## LaTeF (space group P4/nmm)
SevenNet-l3i5 (machine-learned potential) results
elastic stiffness constant C44: 29.12 GPa
Poisson's ratio (Hill): 0.325
longitudinal sound velocity v_l (polycrystalline): 3.915 km/s
transverse elastic wave velocity in the polycrystal: 1.995 km/s
Θ_D (elastic): 231.2 K

## V3Pd2Pt (space group P4/mmm)
PBEsol results
elastic stiffness constant C44: 150.9 GPa
Poisson's ratio (Hill): 0.279
longitudinal sound velocity v_l (polycrystalline): 5.947 km/s
transverse elastic wave velocity in the polycrystal: 3.293 km/s
Θ_D (elastic): 456.8 K